{"compound": "antiperovskite TlSc3C", "method": "r²SCAN", "E_f [eV per atom]": -0.8}
{"compound": "In2ZnPt2", "space_group": "P-3m1", "system": "at 8 GPa", "method": "PET-MAD-S 1.6 (machine-learned potential)", "bulk modulus K [GPa]": 166}
{"compound": "Sn3S3Se2Te", "space_group": "P3m1", "method": "r2SCAN+D3(BJ)", "E_f [eV per atom]": -0.4}
{"compound": "Sn2Pb5S7", "space_group": "C2/m", "system": "at 2 GPa", "method": "r²SCAN", "lattice parameter a [Å]": 13.12, "lattice parameter b [Å]": 5.871, "lattice constant c [Å]": 9.276, "ρ [g/cm3]": 7.036, "nearest-neighbor distance averaged over all atoms [Å]": 2.897}
{"compound": "BaSrCu2S2F2", "space_group": "P4mm", "method": "r²SCAN", "E_f [eV per atom]": -2.3}
{"compound": "Al5Pd3Ru3Ge", "space_group": "Cmm2", "method": "PET-OMAD-S (machine-learned potential)", "GH [GPa]": 85.58, "VRH Young's modulus [GPa]": 221.7, "ν (Hill average)": 0.295, "longitudinal acoustic velocity (polycrystalline average) [km s⁻¹]": 5.895, "shear sound speed (polycrystalline) [km s⁻¹]": 3.179, "Debye temperature (elastic) [K]": 443.0}
{"compound": "Al2Mg2Se5", "space_group": "P-3m1", "method": "SCAN+rVV10", "V/N [Å³/atom]": 23}
{"compound": "Zr3Sn3Ta2N2", "space_group": "Fmmm", "method": "PBEsol", "V/N [Å³/atom]": 18}
{"compound": "Ba3Mg2Cu2Bi4", "space_group": "P-3m1", "method": "PBEsol", "remark": "without LO-TO splitting", "highest optical phonon frequency at Γ [cm-1]": 232}
{"compound": "CaK2Br4", "space_group": "I4/mmm", "method": "PET-OMat-S (machine-learned potential)", "V/N [Å³/atom]": 39}
{"compound": "GeClBr", "space_group": "C2/m", "system": "at 6 GPa", "method": "GAM", "CBM effective mass [m0]": 0.42}
{"compound": "C14H8Se2", "space_group": "Pbca", "system": "at 1 GPa", "method": "HSE06+D3", "CBM effective mass [m0]": 1.96}
{"compound": "BeCaPH", "space_group": "P3m1", "method": "PBEsol", "E_f [eV per atom]": -0.8}
{"compound": "ordered Ba0.5Sr0.5Ni3", "space_group": "R-3m", "method": "PBEsol", "V/N [Å³/atom]": 18}
{"compound": "InBiTe", "space_group": "Pnma", "method": "PET-OMat-S (machine-learned potential)", "remark": "doubtful: it relaxed to a cell whose proportions differ from the given one's by over 8%", "softest optical mode frequency at q = 0 (negative if unstable) [cm-1]": 22.49}
{"compound": "FeTl5Cd", "space_group": "Ama2", "method": "GAM", "total magnetic moment per atom [μ_B/atom]": 0.4}
{"compound": "NiCaO2", "space_group": "P4/mmm", "method": "r2SCAN-L", "remark": "doubtful: the average over energy may be far from the value at the Fermi level itself, and can even change the other way", "density of states within about 0.2 eV of the Fermi energy [states/eV per atom]": 0.507}
{"compound": "In4CuAu2", "space_group": "R-3m", "method": "HISS", "V/N [Å³/atom]": 22}
{"compound": "anatase-type ZrO2", "space_group": "I41/amd", "method": "SevenNet-0 (machine-learned potential)", "energy per atom referenced to the Pca21 structure [meV atom⁻¹]": -4.94}
{"compound": "Pt6TiY", "space_group": "P4/mmm", "method": "LDA", "density of states within about 0.2 eV of the Fermi energy [states/eV per atom]": 0.492}
{"compound": "MnInF6", "space_group": "R-3m", "method": "PBEsol", "remark": "doubtful: the cell is unstable against strain in DFT", "single-crystal elastic constant C11 [GPa]": -16.69, "single-crystal elastic constant C12 [GPa]": 100.3, "single-crystal elastic constant C13 [GPa]": 59.38, "single-crystal elastic constant C33 [GPa]": 167.3, "single-crystal elastic constant C44 [GPa]": 3.37}
{"compound": "InNi2Co2U", "space_group": "Imm2", "method": "BEEF-vdW", "density of states within about 0.2 eV of the Fermi energy [states/eV per atom]": 0.866}
{"compound": "CoPt2Ni5", "space_group": "I4/mmm", "system": "-1.5% uniaxial strain along [001]", "method": "r2SCAN+SOC", "total magnetic moment per atom [μ_B/atom]": 0.7}
{"compound": "ordered TiS1.5Se0.5", "space_group": "Pm", "method": "HSE06+D3(BJ)", "remark": "doubtful", "calculated band gap [eV]": 0.3}
{"compound": "ordered AlZrTe0.5Se0.5", "space_group": "P4mm", "method": "r²SCAN", "density of states within about 0.2 eV of the Fermi energy [states/eV per atom]": 0.638}
{"compound": "C4H9NO4S", "space_group": "Pc", "method": "RS-DDH", "calculated band gap [eV]": 7.5}
{"compound": "Pd2MnTa", "space_group": "I4/mmm", "method": "WC", "remark": "not the ground state", "density of states within about 0.2 eV of the Fermi energy [states/eV per atom]": 0.647, "average Fermi velocity [10⁵ m/s]": 4.339, "electron spin polarization in an energy window around EF [%]": -43.88, "highest spin magnetic moment among all atomic sites [μ_B]": 2.749}
{"compound": "Ga3AlNSb3", "space_group": "R3m", "method": "OFR2", "remark": "doubtful: it includes the strain energy of another functional's geometry", "E_f [eV per atom]": 0.0}
{"compound": "strontium superoxide", "space_group": "C2/c", "method": "OFR2", "remark": "doubtful: the average over energy may be far from the value at the Fermi level itself, and can even change the other way", "density of states within about 0.2 eV of the Fermi energy [states/eV per atom]": 1.067}
{"compound": "Sb2InSn", "space_group": "P4/mmm", "method": "HSE06", "single-crystal elastic constant C44 [GPa]": 13.97, "ν (Hill average)": 0.325, "longitudinal acoustic velocity (polycrystalline average) [km s⁻¹]": 3.528, "shear sound speed (polycrystalline) [km s⁻¹]": 1.796, "Debye temperature (elastic) [K]": 196.5}
{"compound": "Cd8SeTe7", "space_group": "R3m", "method": "PBEsol", "CBM effective mass [m0]": 0.05}
{"compound": "AuNa2K3O2Te", "space_group": "P-4m2", "system": "+2% biaxial strain in the (001) plane, other dimensions held", "method": "HLE17", "CBM effective mass [m0]": 0.64}